Formula & System & Functional & Remark & Result \\
\hline
an extra Mo atom in amorphous TiSi2O6 & charge +2, Fermi level at mid-gap, mean over cells' lowest sites & HSE06 on r2SCAN geometries & not checked against measurements; a learned potential made the glass & dissolution energy with respect to a free Mo atom -4.58 eV \\
added Tl atom in a-Al$_2$O$_3$ & Fermi level at mid-gap & DFT (r2SCAN) & not checked against measurements; a learned potential made the glass & stable charge state q 1 e \\